r2SCAN predicts that Ga5CoTb (P4/mmm, #123) has a mean interband ε2 from 800 to 2500 nm of 28. r2SCAN+rVV10 gives C26H36CoN2O14 (P-1, #2) a distance to the next valence band of its spin of 0.04 eV and a distance to the valence top of the other spin of 0.83 eV.